| crystal | symmetry | theory | remark | top optical phonon [cm⁻¹] |
|---|---|---|---|---|
| La2CoCuO6 | R-3 | PBEsol | without LO-TO splitting | 604 |
| Y3PSe2 | P-3m1 | PBEsol | without LO-TO splitting | 312 |
| TiLu2MgO6 | P21/c | PBEsol | without LO-TO splitting | 687 |
| Cu3Pd3Cr | P63/m | r2SCAN | not the ground state; without LO-TO splitting | 236 |
| BiKSSe | R3m | PBEsol | without LO-TO splitting | 224 |
| Cs2IrCl4Br2 | I4/mmm | MACE-MPA-0 (machine-learned potential) | without LO-TO splitting | 288 |
| Ca3SeC3 | P-6m2 | PBEsol | without LO-TO splitting | 1726 |
| iridium diboride (IrB2) | Pmmn | MACE-MPA-0 (machine-learned potential) | doubtful: it relaxed to a cell whose proportions differ from the given one's by over 8%; without LO-TO splitting | 805 |
| Li2AcBS4 | I-42m | PET-MAD-S 1.6 (machine-learned potential) | without LO-TO splitting | 621 |
| SnHf2 | I4/mcm | PBEsol | without LO-TO splitting | 260 |
| Au4Ni | I4/m | PBEsol | without LO-TO splitting | 163 |
| Cd2Pb4Se5Te | P-3m1 | optB88-vdW | without LO-TO splitting | 146 |